Computed values

When a C–Ga defect pair (C_As–Ga_As) in zinc-blende gallium arsenide (charge 0, spin 1/2, about Cs symmetry, nucleus: Ga with 3 As at 2.41 to 2.48 Å and 1 Ga at 2.52 Å, 2.52 Å from the atom with the most spin, mean of 2 alike) is calculated with PBEsol on HSE06 geometries (remark: probably depends on the cell's size; the isotropic part lacks core polarization), the A_iso(⁶⁹Ga) is 150 MHz and the anisotropic part (A∥ − a_iso)/2 of the ⁶⁹Ga hyperfine interaction is 31.1 MHz.
We ran DD-PBE0 on HSE06 geometries on a Mo interstitial defect (Mo_i) in α-gallium nitride (charge +1, spin 1/2, about C3v symmetry, nucleus: Ga with 4 N at 1.93 to 1.96 Å, 3.85 Å from the atom with the most spin, mean of 3 alike) (remark: the isotropic part lacks core polarization) and found that its A_iso(⁶⁹Ga) is 21.2 MHz and its anisotropic part (A∥ − a_iso)/2 of the ⁶⁹Ga hyperfine interaction is 1.12 MHz.
When Al on Ga's site next to Be on Ga's site in β-Ga2O3 (space group C2/m) (charge 0, spin 1/2, on the Ga site with 4 O at a mean 1.84 Å and the Ga site with 6 O at a mean 2.00 Å, about C1 symmetry, nucleus: Ga with 6 O at 1.94 to 2.09 Å, 4.2 Å from the atom with the most spin) is calculated with PBEsol on HSE06 geometries (remark: the isotropic part lacks core polarization), the A_iso(⁶⁹Ga) is -8.42 MHz and the anisotropic part (A∥ − a_iso)/2 of the ⁶⁹Ga hyperfine interaction is 0.23 MHz.
When a Zn–H defect pair (Zn_Ga–H_i) in zinc-blende gallium phosphide (space group No. 216) (charge -1, spin 1/2, about Cs symmetry, nucleus: Ga with 4 P at 2.34 to 2.37 Å and 1 H at 2.54 Å, 3.85 Å from the atom with the most spin, mean of 2 alike) is calculated with PBEsol on HSE06 geometries (remark: this charge is never the stable one; the isotropic part lacks core polarization), the A_iso(⁶⁹Ga) is 186 MHz and the anisotropic part (A∥ − a_iso)/2 of the ⁶⁹Ga hyperfine interaction is 3.05 MHz.
We ran r2SCAN on HSE06 geometries on a Ga–Ge defect pair (Ga_Al–Ge_Al) in sapphire (alumina) (charge 0, spin 1/2, about C3 symmetry, nucleus: Ga with 6 O at 1.90 to 2.05 Å, part of the defect, 2.79 Å from the atom with the most spin) (remark: this charge is never the stable one; the isotropic part lacks core polarization; in a test radical the isotropic part was over 25% off the all-electron value) and found that its A_iso(⁶⁹Ga) is -10.6 MHz and its anisotropic part (A∥ − a_iso)/2 of the ⁶⁹Ga hyperfine interaction is 0.50 MHz.